{"compound": "MnPtTe", "space_group": "No. 160", "method": "LDA", "calculated electronic band gap [eV]": 0.0}
{"compound": "Mn2Cr3GaS8", "space_group": "No. 166", "method": "HISS", "remark": "not the ground state", "volume [Å³/atom]": 19}
{"compound": "HfIrSn", "space_group": "No. 216", "method": "RPA@r²SCAN", "ΔH_f [eV per atom]": -0.7}
{"compound": "Pu2Pt2Pb", "space_group": "No. 127", "method": "PBEsol", "lowest zone-center optical phonon frequency (negative if imaginary) [cm-1]": 51.98}
{"compound": "C4H10O", "space_group": "No. 1", "system": "under 3 GPa", "method": "HSE06+D3(BJ)", "calculated direct gap E_g,dir [eV]": 8.072}
{"compound": "Li3PSe4", "space_group": "No. 31", "system": "(010) in-plane biaxial strain of -0.8%", "method": "PBEsol", "remark": "doubtful", "effective mass of electrons [mₑ]": 0.62}
{"compound": "Al8PAs3Sb4", "space_group": "C2", "system": "-1.5% uniaxial strain along [010]", "method": "r²SCAN", "lattice parameter a [Å]": 8.396, "b lattice parameter [Å]": 11.57, "cell length c [Å]": 8.400, "calculated density [g/cc]": 3.902, "average nearest-neighbor distance [Å]": 2.491, "shortest Sb nearest-neighbour distance [Å]": 2.646}
{"compound": "Xe", "space_group": "No. 194", "lab value": "Xe (solid, Fm-3m): band gap = 9.28 eV (exciton absorption spectrum)", "method": "evGW0@PBEsol", "calculated electronic band gap [eV]": 9.9}
{"compound": "ZnSnHg4S2Se4", "space_group": "No. 8", "method": "r²SCAN", "harmonic average of the effective mass of holes over crystal directions [mₑ]": 0.718}
{"compound": "Ba3SiI2", "space_group": "Immm", "method": "r²SCAN", "N(E) within ~0.2 eV of E_F [states/eV per atom]": 0.144}
{"compound": "CuSiPS", "space_group": "No. 160", "method": "HSE06", "calculated electronic band gap [eV]": 1.0}
{"compound": "Fe4Ni2GaSn", "space_group": "No. 115", "method": "PBEsol", "N(E) within ~0.2 eV of E_F [states/eV per atom]": 0.697, "spin polarization P close to the Fermi level [%]": -33.51, "maximum site-projected spin moment [μ_B]": 2.653}
{"compound": "Rh2Pt4In7Sn", "space_group": "Pm", "system": "-0.8% uniaxial strain along [100]", "method": "HSE06", "calculated electronic band gap [eV]": 0.0}
{"compound": "WSb2", "space_group": "No. 140", "method": "LDA (VWN)", "N(E) within ~0.2 eV of E_F [states/eV per atom]": 0.693}
{"compound": "Cs2RuCl5Br", "space_group": "No. 107", "system": "ε_[100] = +0.75%, uniaxial", "method": "HSE06", "total magnetic moment per atom [μ_B/atom]": 0.2}
{"compound": "C20F18", "space_group": "C2", "method": "r²SCAN+D3(BJ)", "harmonic average of the effective mass of holes over crystal directions [mₑ]": 6.014}